Calculated properties

| compound | space group | case | theory | remark | result |
|---|---|---|---|---|---|
| CH3OH* → CH3O* + H* on Ir(111) precovered with 2.9 CH2CHCH2/nm² | - | surface cell area 1.03 nm² | harmonic transition-state theory on optB88-vdW//rev-vdW-DF2 | the same calculation in rev-vdW-DF2 missed its lab check on clean surfaces' barriers | log10(k_f/s⁻¹) at 200 °C 7.1; log10(k_f/s⁻¹) at 300 °C 7.8; log10(k_f/s⁻¹) at 400 °C 8.4; log10 of the reverse rate constant in s⁻¹ at 300 °C, per site at unit coverages 8.2 |
| Si(001)-(2×1) surface terminated with hydrogen except at the reaction site | - | band of the Si-H stretch of SiH bonded to three Si (one mode per cell) at the reacting site after the step H2O(g) → OH* + H* (at the two atoms of one dimer (bare Si and bare Ge)), cell area 2.4 nm² | r2SCAN+rVV10 | the product may have lower forms | harmonic frequency ω 2137 cm⁻¹; anharmonic frequency (Morse estimate) 2055 cm⁻¹; harmonic vibrational frequency upon H-to-D isotopic substitution 1537 cm⁻¹ |
| MoBr4(ads) → MoBr3(ads) + Br(ads) on Mo(110) at an O precoverage of 10.7 nm⁻² | - | surface cell area 1.12 nm² | harmonic transition-state theory on rev-vdW-DF2 | this method missed its lab check on clean surfaces' barriers; the layer has a lower arrangement that the search missed; the layer rearranges into a higher form than its reference, and a lower one may exist; may be too fast, as any rise to the separated fragments isn't counted | log₁₀ of the reaction probability per gas-surface collision at 300 °C, without blocking by the layer 0.0 |
| the aqueous equilibrium [WO4]²⁻ + C6H6O ⇌ [WO3(C6H5O)(OH)]²⁻ | - | ligand, in any protonation state: phenolate | PBE0-D3(BJ)/SMD//B3LYP-D4 with 12 explicit outer waters | not checked against measurements, and ωB97M-V/SMD's mean absolute error on binding constants is 2.5 log units | decimal logarithm of the equilibrium constant K at 25 °C -5.7 |
| reaction Ru(Me-amd)2(CO)2* → Ru(CH3NC(CH3)NCH2)(Me-amd)(CO)2* + H* on Ru(0001) precovered with 7.5 O per nm² | - | 1.59 nm² cell, Me-amd: N,N'-dimethylacetamidinate | rev-vdW-DF2 | - | C-H separation at the saddle point for the dissociating bond 1.52 Å; imaginary frequency of the transition state (magnitude, rigid slab) 880 cm⁻¹; net adsorbate charge at the transition state from Bader analysis -0.51 e; ΔZPE‡ (forward) -0.13 eV |
| amorphous Ga2O3 | - | Ga atom (bonded to 5 O; 3.75 Å from the defect) at an O vacancy (charge +2; the missing O was bonded to 3 Ga; nearest metals Ga at 2.0 Å, Ga at 2.2 Å, Ga at 2.6 Å, Ga at 3.1 Å and Ga at 3.4 Å) | HSE06 on r2SCAN geometries | such values missed their lab check; a learned potential made the glass | ⁷¹Ga QCC (C_Q) -20.6 MHz |
| shorted FeCAP made of (111)-oriented Pca21 ZrO2 and Ru(0001) electrodes | - | 6 cation planes thick, hcp Ru strained to fit the film, abrupt single-domain model, polarization counted from cubic fluorite, with 1 O removed for each outermost cation at its top interface, polarized toward the top interface | r2SCAN+rVV10 | not checked against measurements | out-of-plane polarization at the film center normalized to the bulk value 84 % |
| C2H6 adsorbed on chlorinated monoclinic HfO2(-111), with 2.3 terminal Cl and 6.9 bridging Cl per nm² | - | coverage 0.76 per nm², intact | HSE06-D3//r2SCAN+rVV10 | not checked against measurements | electronic adsorption energy ΔE_ads, exothermic negative -0.28 eV |
| clean c-TaN(100) with a distorted structure | - | C atom (in C12H30N4W; bonded to 3 H and C; one of 6 alike) of reacted W(NtBu)2(NMe2)2 (split into C10H24N3W (on N and Ta) and C2H6N (on Ta)), θ = 0.65 nm⁻² | RPBE ΔSCF on r2SCAN+rVV10 geometries | its lab check passed, but had no case like this; the thin slab distorts; the surface is metastable, as it has a lower form; the slab is probably too thin, so it may be 0.4 eV off; other products may be lower; the hole is probably overscreened in this small cell | BE(C 1s) relative to the Fermi edge with single-line experimental calibration 285.44 eV |
| TiN | Fm-3m | Cu randomly substituted for Ti, Ti-site fraction 24%, overall site fraction 12.0/100 | r2SCAN on PBEsol geometries | - | N(E_F) 0.24 states/(eV atom) |
| TaCl5* on Al-terminated Al3Ta(110) precovered by C2H5* at 5.0 nm⁻² | - | surface cell area 1.4 nm² | rev-vdW-DF2 | this method missed its lab check on clean surfaces | adsorbate binding energy (negative = attractive) -0.42 eV |
| one Hf adatom at the A step of Os(0001), the step with a square microfacet | - | - | transition-state theory on RPBE with r2SCAN+rVV10's prefactor | the same calculation in r2SCAN+rVV10 missed its lab check on barriers | per-path rate constant for hopping along the foot of the step at 25 °C 0.25 s⁻¹; per-path rate constant for hopping along the foot of the step at 100 °C 100 s⁻¹; per-path rate constant for hopping along the foot of the step at 250 °C 98000 s⁻¹; per-path rate constant for hopping along the foot of the step at 400 °C 4.4e+06 s⁻¹ |
| gaseous Mo(SiMe3)F5 | - | name: pentafluoro(trimethylsilyl)molybdenum | binary-encounter-Bethe (BEB) theory on G0W0 levels//ωB97X-D3(BJ) | not checked against measurements | total EI cross section (70 eV) 21.7 Å²; total EI cross section (100 eV) 22.2 Å²; total EI cross section (200 eV) 18.9 Å²; total EI cross section (500 eV) 11.8 Å²; total EI cross section (1000 eV) 7.35 Å² |
| a-In–Ga–Zn–O with cation ratio In:Ga:Zn = 1:4:1 | - | O atom (bonded to 3 Ga and 1 Zn at 1.89 to 2.26 Å), defect-free, melt-quenched sample 8 | r2SCAN meta-GGA | such values missed their lab check; a learned potential made the glass; the sign means little, as η is near 1 | ¹⁷O NMR quadrupolar coupling parameter C_Q 2.73 MHz; η (EFG) 0.90 |
| non-crystalline In2O3 | - | In atom (bonded to 6 O; 2.61 Å from the defect) at interstitial H (charge +1; as a hydroxyl; nearest metals In at 2.6 Å, In at 2.6 Å, In at 2.6 Å, In at 2.7 Å and In at 2.8 Å) | HSE06 on r2SCAN geometries | such values missed their lab check, which had only other elements; a learned potential made the glass | ¹¹⁵In NQCC (C_Q) 165 MHz |
| wurtzite Al0.75Sc0.25N:C,O (2.08% C and 2.08% O on an anion-site basis) | - | fully relaxed, one Al36Sc12CN46O SQS, uniform switching through the layered hexagonal (P6_3/mmc) structure | r2SCAN+rVV10 | - | volume per cation site at the transition state 21.38 Å^3; transition-state c/a ratio 1.286; calculated band-gap energy (at the transition state) 1.97 eV |